DFT results

PBE+D3 gives the (001) surface of AlPO4 [P21] (4.5 Å film) (remark: doubtful: it includes the strain energy of another functional's geometry) an E_surf of 0.54 J/m2.